First-principles data

HfSi2 (space group Cmcm), free-standing 0.58 nm diameter [001] nanowire, 6 atoms per repeat, as Hf2Si4 | r²SCAN | mean change in bond length after relaxation, relative to the as-cut structure: -1.1 % | maximum internuclear distance across the wire: 4.2 Å